DFT results

Calculations on the band of the skeletal bend at C bonded to O and Ru (mixed with the symmetric Ru-C stretch of C bonded to O and Ru; skeletal bend at Ru bonded to six C and O; the 2nd highest in wavenumber of 3 such; one mode per cell) at the reacting site after the step Ru(chd)(CO)3 → Ru(chd)(CO)2* + CO (chd = 1,3-cyclohexadiene) on hydroxylated (101) face of α-cristobalite SiO2 with 4.9 OH nm⁻² present as single silanols (cell area 1.6 nm²) with PBEsol (remark: not checked against measurements; the product may have lower forms) yield an infrared intensity (per cell, field normal to the surface) of 0.8 km/mol.
Calculations on the band of the symmetric C-H stretch of CH3 bonded to C (2 modes per cell) at the reacting site after the step AlMe2(OiPr) → AlMe(OiPr)* + Me* on bare Mo(110) (1.1 nm² cell) with PBEsol (remark: not checked against measurements; the product may have lower forms) yield an infrared intensity (per cell, field normal to the surface) of 4.0 km/mol.
With rev-vdW-DF2, we obtain for the band of the Si-H stretch of SiH3 bonded to O (the 2nd highest in wavenumber of 3 such; one mode per cell) at the reacting site before the step O-SiH3* + H2O → O-SiH2(OH)* + H2 (earlier: SiH3(NiPr2) binds at O-H and loses NiPr2 as HNiPr2) on amorphous InGaZnO4 with 6.9 OH/nm² (cell area 1.2 nm²) (remark: not checked against measurements; one small patch, and a learned potential made the glass) an infrared intensity (per cell, field normal to the surface) of 27 km/mol.
With PBEsol, we obtain for the band of the antisymmetric C-H stretch of CH3 bonded to Si (2 modes per cell) at the reacting site after the step SiH3CH3(g) → SiH2CH3* + H* (at two bonded surface atoms (bare Ge and bare Ge)) on H-terminated Si(110) (apart from the reaction site) (cell area 1.3 nm²) (remark: not checked against measurements; the product may have lower forms; rough, from few k-points) an infrared intensity (per cell, summed over both in-plane directions) of 1.6 km/mol.
Calculations on the band of the antisymmetric Hf-O stretch of O bonded to three Hf and Ti (mixed with the Hf-O stretch of O bonded to Hf and Ti; Ti-O stretch of O bonded to three Hf and Ti; one mode per cell) at the reacting site after the step O-H* + TiCl4 → O-TiCl3* + HCl on hydroxylated monoclinic HfO2(-111), with 2.3 terminal OH and 2.3 bridging OH per nm² (1.3 nm² cell) with rev-vdW-DF2 (remark: not checked against measurements; the product may have lower forms; less sure, as it couples to atoms that were held) yield an infrared intensity (per cell, field normal to the surface) of 0.2 km/mol.
Calculations on the band of the in-plane vibration of H bonded to three Ru (the lower in wavenumber of 2 such; one mode per cell) at the reacting site after the step SiHMe3 → SiMe3* + H* on bare Ru(0001) (1.0 nm² cell) with PBEsol (remark: not checked against measurements; the product may have lower forms) yield an infrared intensity (per cell, field normal to the surface) of 0.8 km/mol.
Calculations on the band of the symmetric N-H stretch of weakly hydrogen-bonded NH2 bonded to Ga (4 modes per cell) at the reacting site before the step N-H* + HfCl4 → N-HfCl3* + HCl on (10-10) surface of GaN with one NH2 group bonded to each outermost gallium and one hydrogen atom to each outermost nitrogen (cell area 1.0 nm²) with PBEsol (remark: not checked against measurements; rough, from few k-points) yield an infrared intensity (per cell, summed over both in-plane directions) of 710 km/mol.
With PBEsol, we obtain for the band of the N-H stretch of hydrogen-bonded NH2 bonded to Hf and Si (one mode per cell) at the reacting site before the step N-HfCl3* + N2H4 → N-HfCl2(NHNH2)* + HCl (earlier: HfCl4 binds at N-H and loses Cl as HCl) on (0001)-oriented β-Si3N4 with 6.0 NH2 and 6.0 NH surface species per nm² (cell area 1.5 nm²) (remark: not checked against measurements) an infrared intensity (per cell, field normal to the surface) of 44 km/mol.
Calculations on the band of the bend of OH bonded to Al (one mode per cell) on hydroxylated α-Al2O3(0001) (5.1 terminal OH/nm², 5.1 bridging OH/nm²) (cell area 1.4 nm²) with r2SCAN+rVV10 (remark: not checked against measurements) yield an infrared intensity (per cell, field normal to the surface) of 490 km/mol.
Calculations on the band of the bend of GeH bonded to three Ge (8 modes per cell) at the reacting site after the step Ge-H* + Hf(NMe2)4 → Ge-Hf(NMe2)3* + HNMe2 on H-passivated Ge(111) surface with one H bonded to each top-layer Ge (cell area 1.2 nm²) with rev-vdW-DF2 (remark: not checked against measurements; the product may have lower forms) yield an infrared intensity (per cell, field normal to the surface) of 0.1 km/mol.
Calculations on the band of the antisymmetric C-H stretch of CH3 bonded to C (4 modes per cell) at the reacting site after the step Ru(dmbd)(CO)3 → Ru(dmbd)(CO)2* + CO* (dmbd = 2,3-dimethylbutadiene) on adsorbate-free Al(111) (cell area 1.1 nm²) with rev-vdW-DF2 (remark: not checked against measurements; the product may have lower forms) yield an infrared intensity (per cell, field normal to the surface) of 8.8 km/mol.
Calculations on the band of the C-O stretch of CO bonded to Ni and Rh (2 modes per cell) at the reacting site after the step Ni(CO)4 → Ni(CO)3* + CO* on bare Rh(111) (1.0 nm² cell) with PBEsol (remark: not checked against measurements; the product may have lower forms) yield an infrared intensity (per cell, field normal to the surface) of 84 km/mol.
With rev-vdW-DF2, we obtain for the band of the symmetric Co-Cl stretch of Cl bonded to three Co (mixed with the motion of the slab's own bonds; one mode per cell) at the reacting site after the step HfCl4 → HfCl3* + Cl* on adsorbate-free Co(0001) (cell area 0.8 nm²) (remark: not checked against measurements; the product may have lower forms) an infrared intensity (per cell, field normal to the surface) of 1.1 km/mol.
With PBEsol, we obtain for the band of the antisymmetric Al-N stretch of N bonded to three Al and Hf (mixed with the Hf-N stretch of N bonded to three Al and Hf; the highest in wavenumber of 3 such; one mode per cell) at the reacting site after the step Hf(NMe2)4 → Hf(NMe2)3* + NMe2* on AlN(10-10), clean surface (cell area 0.9 nm²) (remark: not checked against measurements; the product may have lower forms) an infrared intensity (per cell, field normal to the surface) of 41 km/mol.
With PBEsol, we obtain for the band of the O-H stretch of OH bonded to three La (7 modes per cell) on hydroxylated h-La2O3(0001) (10.0 OH nm⁻²) (cell area 1.2 nm²) (remark: not checked against measurements; one of several forms of this termination) an infrared intensity (per cell, field normal to the surface) of 50 km/mol.